First-principles data

* Tl3SCl [C2/m]: vdW-DF3-opt2 volume 30 Å^3/atom
* Ga2GeTe [Pmc21]: r2SCAN+rVV10, averaged at 300 K average effective mass of holes 0.71 m0
* In3AlF6 [Pnnm]: r2SCAN with independent particles and HSE06's gap ε_∞ (IPA) 5.69, difference in optical absorption threshold between polarizations 0.74 eV, theoretical maximum solar cell efficiency for a film 500 nm thick 21.2 %
* Ba4BN3H2 [R-3m]: DD-r2SCANH with spin-orbit coupling computed electronic band gap 2.9 eV